Calculated properties

[HSE06 on r2SCAN geometries] amorphous In-Ga-Zn oxide (In:Ga:Zn = 3:1:1), In atom (bonded to 6 O; 3.16 Å from the defect) at an O vacancy holding two H (charge 0; as two H on metals; the missing O was bonded to 3 In; nearest metals In at 2.0 Å, In at 2.2 Å, In at 2.5 Å, Zn at 2.6 Å and In at 3.6 Å) (remark: such values missed their lab check, which had only other elements; a learned potential made the glass): QCC C_Q for In-115 = 73 MHz
[DD-PBE0] amorphous gallium zinc oxide (2:1 Ga:Zn) with one O replaced by F, at an O site originally bonded to Ga at 1.85 Å, Ga at 1.90 Å, Ga at 1.90 Å (remark: a learned potential made the glass; not checked against measurements; one site in one model): O vacancy filling energy relative to ½F2 (q = 0 empty, q = +1 filled, E_F at the CBM, negative if exothermic) = -2.82 eV, O vacancy filling energy relative to ½F2 (q = +2 empty, q = +1 filled, E_F at the CBM, negative if exothermic) = -5.39 eV
[r2SCAN on r2SCAN+rVV10 geometries] a free-standing (11-20) film of 2 cation layers cut from α (corundum, R-3c) Al2O3, indexed on a 4.8 × 4.8 × 13.0 Å cell, bare (remark: not checked against measurements; it may have no barrier to the lower form; only metastable): surface energy σ (mean of both faces) = 2.19 J/m^2, energy relative to the bulk α (corundum, R-3c) phase = 1211.7 meV per cation, absolute difference in E_vac between the top and bottom surfaces = 0.00 eV
[HISS] alpha-quartz SiO2 (space group P3221, #154), S_O-V_O associate, net spin 1 μB at charge +1 and 0 μB at charge 0, in a metastable form at charge +1 (remark: one charge is never the lowest (negative U); such values missed their lab check): photoluminescence linewidth at 0 K for recombination of a conduction-band electron with the defect in charge state +1 = 0.65 eV, luminescence band width at 0 K for capture of a hole by the defect with charge 0 = 0.64 eV
[r2SCAN meta-GGA] In-Ga-Zn oxide (amorphous, 2:1:3 metal atomic ratio), 15 O atoms (those within 4 Å of the defect) at an O vacancy holding two H (charge 0; as two H on metals; the missing O was bonded to 1 In, 1 Ga and 2 Zn; nearest metals Ga at 1.9 Å, Zn at 2.1 Å, Zn at 2.1 Å, In at 2.4 Å and Zn at 3.3 Å) (remark: not checked against measurements; a learned potential made the glass): mean O 1s binding energy shift in the initial-state approximation, relative to the same atoms without the defect = -0.02 eV
[LAK on r2SCAN geometries] low-density amorphous InGaZnO4 (5.53 g/cm³), O atom (neighbours Ga at 1.85 Å (which has 3 O), Ga at 1.86 Å (5 O), Zn at 2.00 Å (4 O); 2.99 Å from the defect) at an O vacancy (charge +1; the missing O was bonded to 1 In and 2 Ga; nearest metals Ga at 1.7 Å, In at 2.2 Å, Ga at 2.5 Å, Zn at 3.0 Å and Ga at 3.5 Å) (remark: a learned potential made the glass; it may ionize in a larger cell; this form is never the stable one in HSE06): integrated s spin density within the atom's PAW sphere = 0.006 electrons, p-electron spin moment of the atom within its PAW sphere = 0.056 electrons
[ωB97M-V//ωB97X-D3(BJ)] gaseous MoCl5(AsH3), name: (arsine)pentachloromolybdenum: ΔE for relaxation of the cation from the neutral geometry to a weakly bound fragment complex = -1.17 eV, anion relaxation energy (E_relaxed − E_neutral geometry) = -0.44 eV
[r2SCAN with HSE06 band edges] Pb2ZrTiO6 (space group R3m, #160), vanadium substitutional on Zr (remark: this method missed its lab check on levels): E_ZPL (hole capture, initial charge 0) = 2.14 eV, relaxation energy for hole capture in charge state 0 = 0.96 eV, average phonon energy for hole capture in charge state 0 = 62 meV, classical barrier height E_b for nonradiative h⁺ capture at q = 0 = 0.36 eV, luminescence band width at 300 K for capture of a hole by the defect with charge 0 = 0.63 eV
[rev-vdW-DF2 on r2SCAN+rVV10 geometries] single Bi atom on freestanding 1H-WS2 monolayer with an S divacancy formed by removing the top and bottom S atoms of one column (remark: the same calculation in r2SCAN+rVV10 missed its lab check): energy of the transition state for crossing the sheet, with the free atom as zero = 3.05 eV, energy of the penetration transition state referenced to the adatom on the pristine sheet = 3.38 eV
[r2SCAN on r2SCAN+rVV10 geometries] pristine p(2×2)-reconstructed Si(100) with buckled dimers, reacted BCl3 (split into BCl2 (on Si) and Cl (on Si)), coverage 0.85 per nm² (remark: other products may be lower): ΔE_vac relative to the adsorbate-free surface = 0.10 eV
[r2SCAN + a Boltzmann size-effect model] Ni3Sb (space group Pmmn, #59), (001) top surface, current in that plane and perpendicular to [100], single crystal with fully diffuse surfaces, with the a axis shorter than b (remark: not checked against measurements; its bulk resistivity comes from a calculation that missed its lab check): electrical resistivity as a 5 nm thin film at 295 K = 27.5 micro-ohm cm, electrical resistivity as a 10 nm thin film at 295 K = 21.6 micro-ohm cm, electrical resistivity as a 20 nm thin film at 295 K = 18.3 micro-ohm cm
[LAK ΔSCF on r2SCAN geometries] amorphous In-Zn-O with In:Zn = 1:5, Zn atom (with a share of the trapped electrons; neighbours O at 1.95 and 2.00 Å; nearest metal Zn at 2.42 Å; 1.94 Å from the defect) at an O vacancy holding one H (charge -1; as H on metal; the missing O was bonded to 4 Zn; nearest metals Zn at 1.8 Å, Zn at 1.9 Å, Zn at 2.2 Å, Zn at 2.8 Å and Zn at 3.4 Å) (remark: not checked against measurements; a learned potential made the glass; it may ionize in a larger cell; metals trap two of the electrons, and in HSE06 such forms are almost never as stable as charge +1; without the cell's charged background, about 0.2 eV higher per unit of positive charge): XPS chemical shift ΔE_b of the Zn 2p level relative to its mean in the defect-free film = 0.54 eV
[RPBE//r2SCAN+rVV10] NiSi(010) without adsorbates, in the Pnma convention that takes b as the shortest axis, RuO4 adsorbed, 1.13 nm² cell (remark: not checked against measurements; the adsorbed molecule has a nearly broken bond; the slab has a lower form): adsorption energy of the intact molecule, negative when bound = -5.22 eV
[r2SCAN meta-GGA] S segregated to the Σ3 (112)[1-10] coherent twin STGB in body-centred cubic Mo, 1.37 solute atoms per nm² (remark: this method missed its lab check): segregation energy at the most stable site, relative to the most stable site in bulk Mo (negative = bound) = -0.66 eV
[r2SCAN+rVV10] polar orthorhombic (Pca21) Hf0.5Zr0.5O2 with Ga on 3.12% of the cation sites and F on 1.56% of the anion sites, stress-free, one quasi-random Zr16Hf15GaO63F cell: ECN of Ga = 5.0, mean Ga bond length = 1.992 Å, ECN of Hf = 6.7, mean Hf bond length = 2.132 Å, ECN of Zr = 6.7, mean Zr bond length = 2.142 Å
[PBEsol + Landauer transport] CsCl-type NiAl(110) / 4 atomic planes of bcc Ta(110) / CsCl-type NiAl(110) junction, listed from the bottom up, matched at 4:6:4 surface cells, each crystal's close-packed rows turned from the last one's by 16° then 16° (remark: the same calculation in r2SCAN missed its lab check on sharp joins of pure metals; an idealized interface): resistance–area product (RA) = 1.85 fΩ m², average electron reflection coefficient = 65.6 %, ballistic Landauer conductance per unit area = 0.3538 ×10¹⁵ S/m²